Co-Pd-Ni compound Co2Pd2Ni3 (Cm), sheared by +4.5% between the [010] and [100] axes by PBEsol+DMFT (remark: doubtful: differences from other cells or methods may come from unequal k-meshes, smearings or other settings) => quasiparticle mass enhancement factor m*/m_b 4.076